First-principles data

According to r2SCAN meta-GGA, AgCaPO4 [No. 63] has a net magnetic moment of 0.0 μB/atom.
At the r2SCAN meta-GGA level, RbSc9Zr4O2 [P-6m2] (remark: the magnetic order is undecided) shows a largest atomic moment of 0.49 μB, a magnetisation of 0.10 T, a size of the spin polarisation at Fermi level of 17 % and a lead of parallel spins over the best other order of 0.0 meV per magnetic atom.
At the r2SCAN+rVV10 level, chalcopyrite ZnGeP2 [No. 122] shows a formation energy of -0.3 eV/atom. Measurements on it find a formation enthalpy of -96.7 kJ/mol, or -0.251 eV/atom.
At the r2SCAN meta-GGA level, Ti16O31 [No. 12] shows a formation energy of -3.3 eV/atom.